Simulation summary

Task: estimate the PBE result for the Y_{i}^{0} defect in yttrium tantalate in P21 (24-atom supercell, elemental reference states).
Answer: E_form 3.92 eV

Task: estimate the PET-OMat-S (machine-learned potential) result for a neutral C vacancy (next to 3 Nb and 3 Zr) in Zr3NbC4 in R-3m (32-atom cell, from the pure elements).
Answer: E_form 0.93 eV

Q: What does r²SCAN+rVV10 give for the V_{Ge}^{0} defect (site 4 of 5) in Sn6Ge5Si in P1 (24-atom supercell, elemental reference states) (remark: doubtful: it includes the strain energy of another functional's geometry)?
A: The E_form is 2.57 eV.

Task: estimate the LDA result for a neutral Hf vacancy (next to 1 C and 5 N) in Hf4CN3 in Cmmm (32-atom cell, from the pure elements) (remark: doubtful: it includes the strain energy of another functional's geometry).
Answer: E_form 3.91 eV

Task: estimate the PET-OMAD-S (machine-learned potential) result for the V_{Ti}^{0} defect in TiSnSe4 in P-3m1 (24-atom supercell, elemental reference states) (remark: doubtful: it includes the strain energy of another functional's geometry).
Answer: E_form 5.08 eV

Task: estimate the r2SCAN result for the V_{O}^{0} defect (site 1 of 6) in ordered Sn0.5Si0.5O2 in P2 (36-atom supercell, elemental reference states) (remark: doubtful: it includes the strain energy of another functional's geometry).
Answer: E_form 4.21 eV

Task: estimate the r2SCAN result for the H_{i}^{0} defect in MgZn5Se3Te3 in P3m1 (36-atom supercell, elemental reference states) (remark: doubtful: it includes the strain energy of another functional's geometry).
Answer: E_form 1.25 eV

Task: estimate the LDA result for the V_{N}^{0} defect in Sr2BN2Br in R-3m (24-atom supercell, elemental reference states) (remark: doubtful: it includes the strain energy of another functional's geometry).
Answer: E_form 4.45 eV

Q: What does PET-OMat-S (machine-learned potential) give for the Nb_{Al}^{0} defect (site 2 of 2) in ordered AlTa0.25Nb0.75O4 in Immm (24-atom supercell, elemental reference states)?
A: The E_form is 1.49 eV.

Task: estimate the PET-OMat-S (machine-learned potential) result for the Si_{Ge}^{0} defect (next to 1 Ge and 3 Si) in ordered Ge0.375Si0.625 in Cmm2 (32-atom supercell, Ge-rich conditions).
Answer: E_form -0.06 eV

Task: estimate the PBEsol result for the Sn_{In}^{0} defect (site 2 of 3) in Au2In3Sn in R3m (24-atom supercell, elemental reference states).
Answer: E_form 0.16 eV

Q: What does PBE+D3(BJ) give for the Zn_{Cd}^{0} defect in ordered Cd0.25Zn0.75O in P3m1 (32-atom supercell, elemental reference states) (remark: doubtful: it includes the strain energy of another functional's geometry)?
A: The E_form is -0.96 eV.

Q: What does PBEsol give for the V_{Si}^{0} defect (site 4 of 4) in MoSi2C3 in P3m1 (48-atom supercell, elemental reference states)?
A: The E_form is 5.76 eV.

Task: estimate the SevenNet-0 (machine-learned potential) result for the O_{i}^{0} defect in AlTaN2O in Cc (40-atom supercell, elemental reference states).
Answer: E_form 0.13 eV

Q: What does PBE give for the Pt_{i}^{0} defect in orthorhombic platinum silicide in Pnma (32-atom supercell, Si-rich conditions)?
A: The E_form is 3.14 eV.

Task: estimate the r2SCAN result for the W_{S}^{0} defect (next to 1 Mo and 2 W) in TaWMo2S8 in Pmm2 (24-atom supercell, elemental reference states) (remark: doubtful: it includes the strain energy of another functional's geometry).
Answer: E_form 4.99 eV